* PtAl₂ (No. 225), Re_{Pt} center, chemical potentials bounded by the elemental phases or spontaneous vacancy formation, competing compounds not considered: PBEsol on r²SCAN geometries (remark: not checked against measurements) solution energy (Pt-rich, Re from bulk Re) 3.57 eV, solution energy (Al-rich, Re from bulk Re) 0.97 eV
* Ti₂CN (No. 141), Znᵢ center, ordered alloy: optB86b-vdW on r²SCAN geometries (remark: not checked against measurements) solution energy (against bulk Zn) 7.97 eV
* Ni₂Al₃ (No. 164), Cl trapped at a vacancy of Ni, Ni vacancy creation plus Cl insertion beside 4 Al, chemical potentials set by Cl₂ gas and pure nickel: RPBE on rescaled r²SCAN geometries (remark: not checked against measurements) solution energy (without zero-point energy) 2.69 eV, solution energy (with zero-point energy from r2SCAN) 2.71 eV
* a-Al₃O₃N, one Kr atom, most stable location in one simulation box, center-to-nearest-atom distance in undisturbed glass: 1.56 Å, shortest contact: Kr···O 2.78 Å: PBE0-D3(BJ) on r²SCAN+rVV10 geometries (remark: not checked against measurements; a learned potential made the glass; bonds of the glass change) solution energy (from the free gas, negative if bound) 2.03 eV
* MoC (No. 187), Ti_{Mo} center: optB86b-vdW on r²SCAN geometries (remark: not checked against measurements) solution energy (against bulk Ti and bulk Mo) 0.01 eV
* extra Sr atom in OSG (SiCOH) with a CH3:Si ratio of 1:3, charge +1, Fermi level at the gap centre, ⟨lowest-energy site⟩ averaged over the simulation cells: PBEsol on r²SCAN geometries (remark: not checked against measurements; the glass is a bond-switching model) solution energy (against bulk Sr) -0.44 eV, solution energy (against a free Sr atom) -2.25 eV
* Ta₅N₆ (No. 193), Ge_{Ta} center, most favorable crystallographically distinct site: RPBE on r²SCAN geometries (remark: not checked against measurements) solution energy (against bulk Ge and bulk Ta) 3.44 eV
* WN (No. 221), B trapped at a vacancy of N, B adjacent to 6 W, counting the cost of creating the vacancy, α-rhombohedral boron as B source, pure N as sink for the removed atom: PBEsol on rescaled r²SCAN geometries (remark: not checked against measurements; a site further from the vacancy may bind it more) solution energy (without zero-point energy) 3.01 eV
* RhSi (No. 62), W_{Si} center: PBEsol on r²SCAN geometries (remark: not checked against measurements) solution energy (against bulk W and bulk Si) 3.87 eV
* TiAlN₂ (No. 141), Ar trapped at a vacancy of N, Ar, neighbours 3×Al, 3×Ti, 10×N, cost of the vacancy included, Ar sourced from Ar gas, extracted N returned to the pure element: DFT (r2SCAN) (remark: not checked against measurements) solution energy (without zero-point energy) 12.39 eV, solution energy (with zero-point energy) 12.45 eV
* Ta₂N (No. 162), Cr_{Ta} center, chemical potentials bounded by the elemental phases or spontaneous vacancy formation, competing compounds not considered: RPBE on r²SCAN geometries (remark: not checked against measurements) solution energy (Ta-rich, Cr from bulk Cr) 1.32 eV, solution energy (N-rich, Cr from bulk Cr) 0.14 eV
* TiSi₂ (No. 70), Be_{Si} center: optB86b-vdW on r²SCAN geometries (remark: not checked against measurements) solution energy (against bulk Be and bulk Si) 1.11 eV
* nickel interstitial in amorphous La₂Si₂O₇, charge -1, Fermi level at the gap centre, ⟨lowest-energy site⟩ averaged over the simulation cells: DFT (r2SCAN) (remark: not checked against measurements; a learned potential made the glass) solution energy (against bulk Ni) 3.39 eV, solution energy (against a free Ni atom) -1.20 eV
* W (No. 223), Sᵢ center, preferred site, S with 5 W nearest neighbors, H₂S as S source and H₂ as by-product: DFT (r2SCAN) (remark: not checked against measurements) solution energy (without zero-point energy) 4.22 eV, solution energy (with zero-point energy) 4.17 eV
* TiN (No. 225), Sb_{N} center: optB86b-vdW on r²SCAN geometries (remark: not checked against measurements) solution energy (against bulk Sb and N2) 10.86 eV
* ZrN (No. 225), Crᵢ center: PBEsol on r²SCAN geometries (remark: not checked against measurements) solution energy (against bulk Cr) 7.41 eV
* MoN (No. 62), Sc_{Mo} center, chemical potentials bounded by the elemental phases or spontaneous vacancy formation, competing compounds not considered: DFT (r2SCAN) (remark: not checked against measurements; the perfect host can distort, which makes this less sure) solution energy (Mo-rich, Sc from bulk Sc) -2.52 eV, solution energy (N-rich, Sc from bulk Sc) -3.55 eV
* NbSi2 (P6222), V on Si's site, rich limits set by the pure elements or spontaneous vacancies, ignoring other compounds: optB86b-vdW on r²SCAN geometries (remark: not checked against measurements) solution energy (Nb-rich, V from bulk V) 0.73 eV, solution energy (Si-rich, V from bulk V) 1.53 eV
* Ta₄N₃ (No. 139), Naᵢ center, defect rock salt, vacancies ordered: DFT (r2SCAN) (remark: not checked against measurements; the ideal crystal is unstable in this method) solution energy (against bulk Na) 8.76 eV
* nickel interstitial in amorphous HfAl₂O₅, charge -1, Fermi level at the gap centre, ⟨lowest-energy site⟩ averaged over the simulation cells: HSE06 on r²SCAN geometries (remark: not checked against measurements; a learned potential made the glass; the glass settled further in some cells) solution energy (against a free Ni atom) -0.15 eV
* tin interstitial in amorphous Ir₄₅Ta₅₅, starting positions at the largest voids, after relaxation, mean over sites: PBEsol on r²SCAN geometries (remark: not checked against measurements; a learned potential made the glass) solution energy (against bulk Sn) 0.67 eV
* an extra Bi atom in amorphous TiN, relaxed from the largest voids, mean over sites: DFT (r2SCAN) (remark: not checked against measurements; a learned potential made the glass) solution energy (against bulk Bi) 2.24 eV
* V atom inserted into amorphous Ti₃₈B₂₅N₃₇, starting positions at the largest voids, after relaxation, mean over sites: RPBE on r²SCAN geometries (remark: not checked against measurements; a learned potential made the glass; the glass settled further at some sites) solution energy (against bulk V) -0.48 eV
* TiC (No. 225), I trapped at a vacancy of Ti, relative to the defect-free crystal, I adjacent to 6 C, HI as I source and H₂ as by-product, pure Ti as reservoir for the removed Ti: PBEsol on rescaled r²SCAN geometries (remark: not checked against measurements) solution energy (without zero-point energy) 9.48 eV, solution energy (with zero-point energy from r2SCAN) 9.50 eV
* barium interstitial in amorphous Si₂N₂O, charge state 0, ground-state site in each structural model, averaged over models: DD-PBE0 on r²SCAN geometries (remark: not checked against measurements; a learned potential made the glass; the guest binds to a flaw of the glass in some cells) solution energy (against a free Ba atom) -3.44 eV
* CoSi₂ (No. 225), Irᵢ center: DFT (r2SCAN) (remark: not checked against measurements; it pushes an atom of Co off its site) solution energy (against bulk Ir) -0.79 eV
* Ta₄N₅ (No. 87), Fᵢ center, most favorable position, F surrounded by 6 N and 3 Ta atoms, supplied by HF decomposition with H₂ evolution: RPBE on rescaled r²SCAN geometries (remark: not checked against measurements) solution energy (without zero-point energy) 3.48 eV, solution energy (with zero-point energy from r2SCAN) 3.44 eV
* RhAl (No. 221), S trapped at a vacancy of Al, S coordinated by 8 Rh and 5 Al, vacancy formation energy included, S from H₂S releasing H₂, removed Al referenced to elemental Al: RPBE on rescaled r²SCAN geometries (remark: not checked against measurements) solution energy (without zero-point energy) 4.13 eV, solution energy (with zero-point energy from r2SCAN) 4.04 eV
* Nb₂N (No. 162), Pt_{N} center, most stable of the symmetry-inequivalent sites, chemical-potential limits from the pure elements or the onset of spontaneous vacancies, other compounds neglected: optB86b-vdW on r²SCAN geometries (remark: not checked against measurements) solution energy (Nb-rich, Pt from bulk Pt) 3.80 eV, solution energy (N-rich, Pt from bulk Pt) 6.95 eV
* TaC (No. 225), Ca_{Ta} center, chemical potentials bounded by the elemental phases or spontaneous vacancy formation, competing compounds not considered: DFT (r2SCAN) (remark: not checked against measurements) solution energy (Ta-rich, Ca from bulk Ca) 0.75 eV, solution energy (C-rich, Ca from bulk Ca) 0.12 eV
* an extra Mn atom in hydrogenated amorphous silicon carbonitride (SiCN:H) with 39% H, charge +3, Fermi level at mid-gap, mean over cells' lowest sites: HSE06 on r²SCAN geometries (remark: not checked against measurements; the glass is a bond-switching model; charge or spin leaves the guest in some cells; an electronic state is unsure; the glass settled further in some cells) solution energy (against a free Mn atom) 2.97 eV
* hafnium interstitial in amorphous InGaZnO₄, charge +4, Fermi level at the gap centre, ⟨lowest-energy site⟩ averaged over the simulation cells: r²SCAN+rVV10 on r²SCAN geometries (remark: not checked against measurements; a learned potential made the glass) solution energy (against bulk Hf) -8.80 eV, solution energy (against a free Hf atom) -15.49 eV